Formula, Space group, Method, Remark, Result
MgRhZn2, P4/mmm, DFT-r2SCAN, -, unscreened Drude plasma energy 6.67 eV; lowest principal unscreened plasma frequency 6.08 eV; lowest plasmon energy 15.16 eV; plasmonic figure of merit −ε′/ε″ at 633 nm 0.77; αs (opaque sample) 33 %; visible light transmittance of a 10 nm film 45 %
Cl8NpRbZn2, R-3, r2SCAN+U, -, average QTAIM atomic volume of Rb 31.3 Å3; average QTAIM atomic volume of Zn 12.7 Å3; average QTAIM atomic volume of Np 21.3 Å3; average QTAIM atomic volume of Cl 32.8 Å3
Se6SnTl2Zr2, C2/m, r2SCAN+rVV10, -, E_above_hull 7 meV per atom; atomization energy per atom 4.39 eV/atom; volumetric mass density 6.23 g/cm³; formation energy with SOC -1.053 eV/atom
PuP2IO8, C2/m, r2SCAN+U, -, largest sphere-integrated spin magnetic moment 3.55 μ_B
ClF2Y, Cmcm, DFT-r2SCAN, -, CBM effective mass 1.00 m0
Bi3Ir3O11, Pn-3, DFT-r2SCAN, -, total DOS at the Fermi energy calculated with SOC 0.30 per eV per atom
La3Sc2Se7, C2/m, r2SCAN+rVV10, "metallic, and in good metals electrons carry most of the heat", Pugh ratio (K/G) 2.20; compressional wave velocity 4.39 km s⁻¹; shear sound velocity 2.34 km s⁻¹; average sound speed v_avg 2.61 km s⁻¹; ΘD 262 K; minimum lattice thermal conductivity κ_min 0.57 W/mK
NbAgZn6, P4/mmm, DFT-r2SCAN, -, Nb 4d partial density of states at the Fermi level per eV per Nb atom 1.10; Ag 4d partial density of states at the Fermi level per eV per Ag atom 0.079; Zn 3d partial density of states at the Fermi level per eV per Zn atom 0.012